In₈Sr (I4/mmm), (100) surface plane, thickness t = 14.7 Å
functional: PBEsol
remark: doubtful
density of states N(E) averaged over approximately EF ± 0.2 eV: 0.394 states/eV per atom

Tl₂FrF₇ (Cmmm), neutral V_F defect (2-fold site), 30-atom simulation cell
functional: HSE06
calculated width of the largest electronic gap close to EF: 3.621 eV
calculated highest occupied to lowest unoccupied eigenvalue gap: 0.000 eV

Zn₄HgSTe₄ (F222)
functional: optPBE-vdW
energy at which optical absorption first reaches 10 per micrometre: 1.513 eV
589 nm reflectivity: 33.38 %
real refractive index (589 nm): 3.527
589 nm extinction coefficient: 0.827
real refractive index (193 nm): 1.386
193 nm extinction coefficient: 2.239

AgAu₂RhMg₄ (R3̄m), Sn_Mg defect (next to 3 Ag, 4 Au, 6 Mg and 1 Rh), sublattice concentration 1/16
functional: HSE06
remark: doubtful
substitutional energy: 0.5 eV

HgCd₄S₃Se₂ (R3m), (010) surface plane, thickness t = 8.4 Å
functional: Stillinger-Weber (force field)
specific surface energy: 0.8 J/m^2

Zr5CuSb3 (P63/mcm)
functional: WC
density of states N(E) averaged over approximately EF ± 0.4 eV: 0.616 states/eV per atom

IrLaMgGe₂ (I4̄m2), (100) surface plane, thickness t = 12.5 Å
functional: BEEF-vdW
workfunction: 3.8 eV

Os₄BaSb₁₂ (Im3̄), neutral V_Os defect, 34-site supercell, all Δμ = 0 relative to the elemental phases
functional: LDA
remark: doubtful: it includes the strain energy of another functional's geometry
formation energy E_f: 1.1 eV

ScGeSe (P4/nmm), Y_Sc defect, with 12.5% yttrium
functional: HSE06
remark: doubtful
density of states N(E) averaged over approximately EF ± 0.4 eV: 0.237 states/eV per atom

AlAu₂Sr₂ (Fdd2), (100) surface plane, thickness t = 5.4 Å
functional: HSE06
density of states N(E) averaged over approximately EF ± 0.2 eV: 0.644 states/eV per atom

MgZn7S5Te3 (Cm)
functional: M06-SX
calculated width of the largest electronic gap close to EF: 2.053 eV
calculated highest occupied to lowest unoccupied eigenvalue gap: 2.053 eV

ULi₄O₅ (I4/m)
functional: HSE06
calculated minimum direct band gap: 4.201 eV

SnV₃ (P4/mmm), neutral antisite vanadium on the tin sublattice, V-rich limit, 32-atom supercell
functional: HSE06
remark: doubtful: it includes the strain energy of another functional's geometry
formation energy E_f: 0.2 eV

Sc₈Te (P6̄2m), (101̄0) surface plane, thickness t = 7.2 Å
functional: r²SCAN+SOC
density of states N(E) averaged over approximately EF ± 0.2 eV: 1.412 states/eV per atom

NiCoPdPt₃Si₆ (Pm)
functional: PET-OMat-S (machine-learned potential)
mean atomic volume: 14 Å³ per atom

TiPt3Te8 (P-3m1)
functional: rev-vdW-DF2
density of states N(E) averaged over approximately EF ± 0.4 eV: 0.548 states/eV per atom